| Formula | Space group | Method | Highest LO frequency of the IR-active modes [cm-1] |
|---|---|---|---|
| double perovskite Ca<sub>2</sub>InSbO<sub>6</sub> | - | DFT-r2SCAN | 726 |
| magnesium chromate(VI) (MgCrO<sub>4</sub>) | #63 | DFT-r2SCAN | 1053 |
| K-jarosite (KFe<sub>3</sub>(SO<sub>4</sub>)<sub>2</sub>(OH)<sub>6</sub>) | - | r2SCAN+U and HSE06 | 3614 |
| La<sub>2</sub>ScRhO<sub>6</sub> | #14 | DFT-r2SCAN | 667 |
| BaAu2SnSe4 | C2221 | r2SCAN and r2SCAN+rVV10 | 236 |
| MgZnO2 | Pmc21 | DFT-r2SCAN | 671 |
| Rb<sub>2</sub>PtTe<sub>2</sub> | #71 | r2SCAN and r2SCAN+rVV10 | 185 |
| yttrium tribromide (YBr<sub>3</sub>) | #148 | r2SCAN and r2SCAN+rVV10 | 246 |
| bismuth selenide iodide (BiSeI) | #62 | r2SCAN and r2SCAN+rVV10 | 194 |
| rhombohedral chromic iodide | - | r2SCAN+U+rVV10 and HSE06 | 256 |
| K<sub>2</sub>Ca<sub>4</sub>USi<sub>4</sub>O<sub>16</sub> | #2 | DFT-r2SCAN | 1099 |
| La<sub>3</sub>InO<sub>6</sub> | #36 | DFT-r2SCAN | 610 |